With PBEsol, we obtain for NbZr3O8 [Pmm2] (remark: doubtful) a N(E) within ~0.4 eV of E_F of 0.306 states/eV per atom. Calculations on NbMnFe4 [P-6m2] (+1% biaxial strain in the (0001) plane) with PBE yield a N(E) within ~0.4 eV of E_F of 1.023 states/eV per atom, a DOS spin polarization near E_F of 2.55 %, a maximum site-projected spin moment of 3.333 Bohr magnetons, a strain energy per atom of 2.439 meV per atom and an average of the two in-plane principal stresses (tension taken as positive) of 3.224 GPa. Experiment gives MnPd2Al (phase not stated) an ordered moment of 4.4 μB (for Mn, disordered, neutron diffraction). With LDA, we obtain for MnPd2Al [I4/mmm] (remark: not the ground state) a N(E) within ~0.4 eV of E_F of 0.549 states/eV per atom and a maximum site-projected spin moment of 3.606 Bohr magnetons. Calculations on NiCdO4 [Imma] (at 3 GPa) with LDA yield a N(E) within ~0.4 eV of E_F of 0.244 states/eV per atom.